Calculated properties

gaseous TiClBr, name: bromochlorotitanium by B2GP-PLYP-D3(BJ)//ωB97X-D3(BJ) (remark: not checked against measurements) -> IP_ad 8.03 eV
gaseous RuCp(SiH3), name: (cyclopentadienyl)(silyl)ruthenium by ωB97M-V//ωB97X-D3(BJ) (remark: not checked against measurements) -> adiabatic ionization energy (AIE) including structural rearrangement of the cation 6.42 eV
gaseous SiHBrI, name: bromoiodosilyl radical by PBE0-D3(BJ)//ωB97X-D3(BJ) -> IP_ad 7.58 eV
gaseous SiH3(CF3), name: (trifluoromethyl)silane by r²SCAN-D4//ωB97X-D3(BJ) (remark: not checked against measurements; the ion is at best metastable) -> IP_ad 10.56 eV, negative-ion vertical detachment energy 1.43 eV
gaseous SnOF, name: fluorooxotin by ωB97M-V//ωB97X-D3(BJ) (remark: not checked against measurements; a ground state's spin is unsure) -> IP_ad 10.23 eV
gaseous Hf(SiH3)(OMe)2, name: dimethoxo(silyl)hafnium by ωB97M-V//ωB97X-D3(BJ) (remark: not checked against measurements) -> IP_ad 6.05 eV
gaseous HF, name: hydrogen fluoride by CCSD(T)//ωB97X-D3(BJ) (remark: not checked against measurements) -> IP_ad 15.97 eV
gaseous i-C3F7I, name: heptafluoro-2-iodopropane by r²SCAN-D4//ωB97X-D3(BJ) -> IP_ad 10.06 eV
gaseous SiH3OO, name: silylperoxyl radical by r²SCAN-D4//ωB97X-D3(BJ) (remark: the ion is at best metastable) -> IP_ad 9.37 eV
gaseous Ge(tBu)Cl2, name: (tert-butyl)dichlorogermanium by ωB97M-V//ωB97X-D3(BJ) (remark: not checked against measurements) -> IP_ad 7.35 eV
gaseous La(iPrCp), name: (isopropylcyclopentadienyl)lanthanum by B2GP-PLYP-D3(BJ)//ωB97X-D3(BJ) (remark: not checked against measurements; a ground state's spin is unsure) -> adiabatic ionization energy (AIE) including structural rearrangement of the cation 4.55 eV
gaseous HfF4(CO), name: carbonyltetrafluorohafnium by PBE0-D3(BJ)//ωB97X-D3(BJ) (remark: not checked against measurements; DFT may falsely share the charge between the ion's pieces) -> adiabatic ionisation energy (cation relaxes to weakly associated fragments) 12.11 eV